Computed values

| crystal | space group | case | theory | remark | result |
|---|---|---|---|---|---|
| Sn3Co2Mn | Cmmm | biaxially strained by +2% in the (100) plane | PBEsol+DMFT | - | calculated energy band gap 0.00 eV |
| Nb2AlScO8 | P2 | - | DFT-r2SCAN | - | calculated energy band gap 3.63 eV |
| AgTi | Pmma | biaxially strained by -1.2% in the (010) plane | DFT (LDA) | - | net magnetic moment μ 0.30 Bohr magnetons per atom |
| ZrPtPb | F-43m | - | MS2 | - | average volume per atom 22.1 Å^3/atom |
| Mo5W3 | Im-3m | - | DFT-r2SCAN | - | average volume per atom 15.7 Å^3/atom |
| Zr2NbMo5 | C2/m | - | DFT-PBEsol | - | average DOS within approximately ±0.2 eV of the Fermi level 0.879 states/eV per atom; shear modulus (VRH average) 64.93 GPa; Hill Young's modulus EH 176.2 GPa; isotropic Poisson ratio (VRH) 0.357; polycrystalline longitudinal sound velocity 5.580 km s⁻¹; polycrystalline transverse sound velocity 2.631 km s⁻¹ |
| Mg5S3Te2 | I-4m2 | - | DFT-PBEsol | - | elastic stiffness c13 42.35 GPa; elastic stiffness c33 47.06 GPa; elastic stiffness c44 19.22 GPa; isotropic Poisson ratio (VRH) 0.368; polycrystalline longitudinal sound velocity 4.665 km s⁻¹; polycrystalline transverse sound velocity 2.135 km s⁻¹ |
| Al2RuNb | P4/mmm | - | revTPSS | - | formation energy -0.49 eV/atom |
| AgTeO | P1 | biaxially strained by -1% in the (001) plane | DFT-PBEsol | - | strain energy 0.494 meV atom⁻¹; direction-averaged in-plane stress σip (positive for tension) -0.424 GPa |
| Al3PdHf2 | R-3m | - | MACE-MPA-0 (machine-learned potential) | - | B0 136 GPa |
| GaZn2PN4 | I-4 | - | r2SCAN+rVV10 | - | average electron effective mass 0.30 mₑ |
| CdMg3O4 | Cmmm | - | DFT-r2SCAN | - | average volume per atom 10.3 Å^3/atom |
| MoTaW4 | Cmmm | - | PET-OMAD-S (machine-learned potential) | - | average volume per atom 15.9 Å^3/atom |
| RbHgScF6 | P312 | +2.4% uniaxial strain along [11-20], other dimensions held | SOGGA11-X | - | calculated energy band gap 7.68 eV |
| ilmenite-type LiAsO3 | - | - | DFT-r2SCAN | - | calculated Eg^dir 4.766 eV |
| CoAuS2 | R-3m | - | GW (G0W0 from HSE06) | - | calculated energy band gap 1.73 eV |
| Ir3Ru | Pmmm | - | DFT-r2SCAN | - | average volume per atom 14.0 Å^3/atom |
| VY2AsO8 | I-4m2 | - | r2SCAN+D3(BJ)-ATM | - | formation energy -2.99 eV/atom |
| FeMn2CrZr2 | C2/m | - | vdW-DF-cx | doubtful: it includes the strain energy of another functional's geometry | formation energy -0.11 eV/atom |
| TiSrF6 | R-3m | - | SOGGA | - | average volume per atom 12.8 Å^3/atom |
| Zn2In7 | P-31m | fixed In7Pb2 cell | DFT-r2SCAN | without LO-TO splitting | highest optical phonon frequency at Γ 92 cm^-1 |
| La3Cd | Pm-3m | - | PET-MAD-S 1.6 (machine-learned potential) | - | average volume per atom 31.9 Å^3/atom |
| Zn3YSb3 | P6_3/mmc | - | DFT-HSE06 | - | formation energy -0.44 eV/atom |
| face-centered cubic Ag | - | +3% (111) biaxial strain, out-of-plane dimension fixed | DFT-r2SCAN | - | mean nearest-neighbour (NN) spacing 2.932 angstrom; shortest center-to-vertex distance in the Ag coordination polyhedron 2.932 angstrom; distance from silver to the furthest atom in its first coordination sphere 2.989 angstrom |